r2SCAN meta-GGA run on Zn substituting for Cu at the Σ5 (310)[001] symmetric tilt grain boundary in θ-CuAl2, 1.1 solute atoms per nm² (remark: not checked against measurements; may include another fault beside the boundary; the solute's site lies off the boundary plane) finished: segregation energy at the most favourable site relative to the corresponding bulk CuAl2 site, negative if bound = -0.02 eV